DFT results

Task: estimate the r2SCAN+rVV10 result for Ag1 F4 H1 (Cmcm, #63).
Answer: cell volume per atom 11.9 Å3/atom

Task: estimate the r2SCAN result for HfTa2N (P4/nmm).
Answer: cell volume per atom 15.1 Å3/atom

Q: What does r2SCAN+U give for mercury plutonium fluoride (Hg<sub>2</sub>PuF<sub>8</sub>) (I-4, #82)?
A: The cell volume per atom is 15.1 Å3/atom.

Q: What does r2SCAN give for Ba2 Ga2 Ge2 P1 (C2/m, #12)?
A: The cell volume per atom is 25.6 Å3/atom.

Q: What does r2SCAN give for C3 Nb4 P3 Ti2 (C2/c, #15)?
A: The cell volume per atom is 13.3 Å3/atom.

Task: estimate the r2SCAN result for yttrium palladium silicide (Y<sub>2</sub>PdSi<sub>3</sub>) (Fmmm, #69).
Answer: cell volume per atom 19.5 Å3/atom

Q: What does r2SCAN give for RbCeF5 (C2/c)?
A: The cell volume per atom is 16.6 Å3/atom.

Q: What does r2SCAN+rVV10 give for barium tin iodide (Ba<sub>3</sub>SnI<sub>2</sub>) (C2/m, #12)?
A: The cell volume per atom is 45.8 Å3/atom.